crystal & space group & functional & shear modulus μ [GPa] & Young's modulus E [GPa] \\
\hline
tetragonal ruthenium monoboride & I4$_1$md, no. 109 & r2SCAN meta-GGA & 147 & 382 \\
cubic MnHf$_4$S$_8$ & F$\bar{4}$3m, no. 216 & r2SCAN+rVV10 & 25 & 68 \\
YHf3O3N3 & R-3 & r2SCAN meta-GGA & 88 & 231 \\
hexagonal K$_3$AgCO$_3$ & P6$_3$/mmc, no. 194 & r2SCAN meta-GGA & 8 & 20 \\
hexagonal PbLaY$_3$Ge$_3$O$_{13}$ & P6$_3$, no. 173 & r2SCAN meta-GGA & 43 & 116 \\
cubic InTe$_3$ & Im$\bar{3}$m, no. 229 & r2SCAN+rVV10 & 16 & 43 \\
columbite-(Mn) (manganese niobate) & - & r2SCAN+U & 64 & 169 \\
cubic Pd$_2$InSn & Fm$\bar{3}$m, no. 225 & r2SCAN meta-GGA & 25 & 70 \\
orthorhombic MoO$_2$F & Imma, no. 74 & r2SCAN meta-GGA & 86 & 224 \\
monoclinic Pd$_3$CuZn$_5$ & C2/m, no. 12 & r2SCAN meta-GGA & 34 & 95 \\
monoclinic Ba$_3$Sr$_2$Co$_2$N$_4$ & P2$_1$/c, no. 14 & r2SCAN meta-GGA & 21 & 55 \\
orthorhombic CsAsOF$_2$ & P2$_1$2$_1$2$_1$, no. 19 & r2SCAN meta-GGA & 11 & 28 \\
orthorhombic MgAlIrS$_4$ & Imma, no. 74 & r2SCAN meta-GGA & 44 & 116 \\
monoclinic HgTe$_3$ & C2, no. 5 & r2SCAN meta-GGA & 11 & 27 \\
cubic Hf$_3$GeO$_8$ & P$\bar{4}$3m, no. 215 & r2SCAN meta-GGA & 99 & 263 \\
Bi4Ti3O12 & R-3 & r2SCAN meta-GGA & 81 & 206 \\